DFT results

| Crystal | Space group | System | Method | Remark | Result |
|---|---|---|---|---|---|
| IrH(CO)₄ + NH₂ → Ir(CO)₄ + NH₃ (abstraction, gas phase) | - | - | r2SCAN-D4//ωB97X-D3(BJ) | the same calculation in ωB97M-V missed its lab check on activation energies; strong spin-orbit coupling is left out | 298 K activation enthalpy for the doublet channel measured from the separated-reactant asymptote -10.7 kJ mol⁻¹ |
| alpha-Al2O3 | R-3c | Hf on Al's site next to Hf on Al's site, charge -2, atom: Hf with 6 O at 2.02 to 2.29 Å, part of the defect | HSE06 ΔSCF on r2SCAN geometries | such values missed their lab check, which had only other elements; the frozen core may make Hf's shifts 10 to 20% too large; less sure, as charge may have moved towards the hole | Hf 4f binding energy minus that of hafnium substituting for aluminum in charge state +1 -5.04 eV |